DFT results

Within r2SCAN meta-GGA, a neutral Sr interstitial in Sr2MgIn7 [P-4m2] (40-atom cell) is found to have a largest displacement of a host atom of 2.238 angstrom.

Within r2SCAN meta-GGA, a neutral native fluorine interstitial (F_i) in K3ZnF6 [I4/m, tetragonal] (30-atom cell) is found to have a largest displacement of a host atom of 0.922 angstrom.

Neutral hydrogen at an interstitial site (H_i) in ZnSiO3 [R32, rhombohedral] (40-atom cell) was studied in r2SCAN meta-GGA, where its largest displacement of a host atom equals 0.391 angstrom.

Neutral fluorine at an interstitial site (F_i) in B4P3Sb [Amm2, orthorhombic] (64-atom cell) was studied in r2SCAN meta-GGA, where its largest displacement of a host atom equals 0.749 angstrom.

Within DFT (PBEsol), a neutral native strontium interstitial (Sr_i) in Sr3Gd4O9 [R3, rhombohedral] (32-atom cell) is found to have a largest displacement of a host atom of 1.401 angstrom.

Within r2SCAN meta-GGA, a neutral native scandium interstitial (Sc_i) in Sc3IrO7 [C2221, orthorhombic] (44-atom cell) (remark: not the ground state) is found to have a largest displacement of a host atom of 0.733 angstrom.

Within r2SCAN meta-GGA, neutral hydrogen at an interstitial site (H_i) in ScTi2Al4 [I4/mmm, tetragonal] (28-atom cell) is found to have a largest displacement of a host atom of 0.072 angstrom.

Within r2SCAN meta-GGA, a neutral Zr-on-Si antisite (14-fold site) in ZrTiGeSi3 [C2221] (36-atom cell) is found to have a largest displacement of a host atom of 0.238 angstrom.